r²SCAN + spin-orbit coupling gives SrFeCoGe2 (space group #119) a magneto-crystalline anisotropy energy density K_MCA of 0.27 MJ/m³ and an E_MAE of 0.078 meV per magnetic atom.

r²SCAN with HSE06 band edges predicts that interstitial O in brannerite-type CdV2O6 (space group C2/m) (in the growth that favours it most) has a formation energy in the +4 charge state with the Fermi level at the valence band maximum of -0.84 eV and a formation energy in the +3 charge state with the Fermi level at the valence band maximum of -0.70 eV.

r²SCAN+rVV10 predicts that Y2SeBr2 (space group #166) has a luminous transmittance of a 10 nm thick film of 57 %.

r²SCAN with HSE06 band edges gives interstitial O in Li5ReO6 (space group C2/m) a number of unpaired electrons (q = +4) of 2.

r²SCAN predicts that the Co/ZnTe(001) metal-semiconductor junction has an interfacial energy γ of 1.62 J/m².

r²SCAN gives BaIrF6 (space group R-3) a magnitude of the Ir quadrupole coupling constant of 835 MHz and a highest zero-field quadrupole resonance frequency of the Ir nuclei of 418 MHz.

r²SCAN predicts that Fr4NaHg3F12 (space group #229) has an EFG Vzz (Hg) of -11.1 ×10²¹ V/m², an EFG asymmetry parameter η at the Hg site of 0.00 and a magnitude of the Hg quadrupole coupling constant of 104 MHz.

r²SCAN+rVV10 predicts that Si3N4(10−10) (α-silicon nitride type) covered by Fe(110) (remark: this method failed its lab check) has a work of separation of 2.52 J/m², a work of adhesion (capped at twice the metal surface energy) of 2.52 J/m² and a contact angle of 97 deg.

r²SCAN + spin-orbit coupling gives electrons in BiScTe3 (space group R3m) (remark: The undoped crystal's own electrons and holes change the coefficient by 10 μV/K or more up to 10¹⁹ per cm³ at 300 K, up to 10¹⁹ at 600 K and up to 10²⁰ at 900 K, and the second set's often at heavier doping and lower temperature too. Those values, of which some even have their sign reversed, hang on the gap, and on giving electrons and holes the same relaxation time. r2SCAN usually makes a gap too narrow. HSE06 gives these bands a gap of 0.02 eV) a thermopower at 600 K for a doping level of 1e+18 cm⁻³ of 6 μV/K.

HSE06 + spin-orbit coupling gives negative charge carriers (e⁻) in WSe2 (space group #187) a peak relaxation-time-normalized power factor at room temperature with S at least 100 μV K⁻¹ in absolute value of 15 ×10¹⁰ W/(m K² s).

r²SCAN + spin-orbit coupling predicts that Mg2ZrNi9 (space group #166) has an orbital magnetic moment of zirconium with spins along the a axis of -0.005 μB.

r²SCAN + spin-orbit coupling predicts that p-type conduction in SrSb2 (space group #11) (remark: The undoped crystal's own electrons and holes change the coefficient by 10 μV/K or more up to 10¹⁹ per cm³ at 300 K, up to 10²⁰ at 600 K and up to 10²⁰ at 900 K, and the second set's often at heavier doping and lower temperature too. Those values, of which some even have their sign reversed, hang on the gap, and on giving electrons and holes the same relaxation time. r2SCAN usually makes a gap too narrow) has a thermopower at 600 K for a doping level of 1e+19 cm⁻³ of -15 μV/K.

r²SCAN+U gives CrIrO4 (space group #65) a N(EF) with SOC of 0.29 per eV per atom.

r²SCAN+rVV10 gives the 2D heterostructure arsenene/SnSb2Te4 an interfacial dipole of 0.048 eV.

r²SCAN predicts that CuPS3 (space group #136) has a polaron mass for electrons of 4.1 m0 and a polaron-renormalized hole effective mass of 2.0 m0.

r²SCAN predicts that RuPt2Sn4 (space group #166) has an EFG Vzz (Pt) of -17.2 ×10²¹ V/m² and an EFG asymmetry parameter η at the Pt site of 0.00.

r²SCAN gives the Mössbauer signal from 197Au nuclei in NaAuS2 (space group #14) a QS(Au) of 2.34 mm/s, an EFG Vzz (Au) of 21.9 ×10²¹ V/m² and an EFG asymmetry parameter η at the Au site of 0.22.

r²SCAN + spin-orbit coupling gives LaFeBC (space group #129) a Fe orbital moment for magnetization along the c axis of 0.067 μB and an orbital magnetic moment of lanthanum with spins along the a axis of -0.007 μB.

r²SCAN + spin-orbit coupling gives Ta2Co2Pd (space group #127) a Co orbital moment for magnetization along the c axis of 0.034 μB.

r²SCAN gives Sr8MgAl2 (space group #71) a magnetic moment per atom of 0.00 Bohr magnetons per atom.

r²SCAN + spin-orbit coupling gives KNaCoO3 (space group #15) a magneto-crystalline anisotropy energy density K_MCA of 0.84 MJ/m³ and an E_MAE of 0.42 meV per magnetic atom.

r²SCAN with HSE06 band edges predicts that an Y_Ba center in Ba2Y(CO3)2F3 (space group #60) (in the growth limit that most favours this defect) has a formation energy with the Fermi level at midgap of 1.36 eV.

r²SCAN gives LaP5O14 (space group #14) (calculated at 300 K) a lattice thermal conductivity along the a axis within a single 100 nm grain of 1.7 W/mK, a lattice thermal conductivity κL of an individual 100 nm crystallite along the b axis of 0.61 W/mK and a κL along c in a single 100 nm grain of 1.2 W/mK.

r²SCAN gives Hf2ZrCoIr2Al3 (space group #38) an EFG Vzz (Hf) of 15.4 ×10²¹ V/m², an EFG asymmetry parameter η at the Hf site of 0.02, a magnitude of the Hf quadrupole coupling constant of 1256 MHz and a highest zero-field quadrupole resonance frequency of the Hf nuclei of 269 MHz.

r²SCAN gives the Mössbauer signal from 197Au nuclei in CaAu2Ga6 (space group #123) a QS(Au) of -2.56 mm/s, an EFG Vzz (Au) of -24.1 ×10²¹ V/m² and an EFG asymmetry parameter η at the Au site of 0.00.

r²SCAN with HSE06 band edges predicts that an O_i center in (H3O)LiSO4 (space group #33) has a double donor level (2+/+) above Ev of 0.30 eV.

r²SCAN + spin-orbit coupling predicts that V3CoNi4 (space group #139) has a magneto-crystalline anisotropy energy density K_MCA of -0.042 MJ/m³ and an E_MAE of -0.012 meV per magnetic atom.

r²SCAN predicts that Mg3Ta6O11 (space group #164) has a polaron mass for electrons of 2.0 m0 and a polaron-renormalized hole effective mass of 3.0 m0.

r²SCAN with HSE06 band edges gives a Zn_i center in Ruddlesden-Popper K3Zn2F7 (in the growth limit that most favours this defect) (remark: further charges may be stable) a formation energy with the Fermi level at midgap of 1.36 eV.

r²SCAN+rVV10 predicts that rock salt-structured LiF(110) covered by Pb(001) has an interfacial separation of 2.95 Å.

r²SCAN+rVV10 predicts that Au3ZrTe4 (space group #215) has an EFG Vzz (Au) of -8.67 ×10²¹ V/m², an EFG asymmetry parameter η at the Au site of 0.00, a magnitude of the Au quadrupole coupling constant of 115 MHz and a highest zero-field quadrupole resonance frequency of the Au nuclei of 57.3 MHz.

r²SCAN with HSE06 band edges gives a vanadium substitutional on Al in BaAl(BO3)F2 (space group #190) (in the growth limit that most favours this defect) a formation energy in the +2 charge state with the Fermi level at the valence band maximum of -4.91 eV, a formation energy in the +1 charge state with the Fermi level at the valence band maximum of -2.95 eV, a formation energy in the 0 charge state with the Fermi level at the valence band maximum of 0.57 eV, a formation energy in the -1 charge state with the Fermi level at the valence band maximum of 6.37 eV and a formation energy in the -2 charge state with the Fermi level at the valence band maximum of 14.44 eV.